Computed values

crystal	functional	remark	ΔH‡_298K for a single step [kJ mol⁻¹]
the gas-phase reaction Si(NHiPr)(OMe)3 → SiH(OMe)3 + HN=CMe2	ωB97M(2)//PBE0-D3(BJ)	not checked against measurements	303.3